crystal	symmetry	functional	average distance from Zr to its 4 nearest neighbors [angstrom]
La2Zr2O7	C2/m	r²SCAN	1.998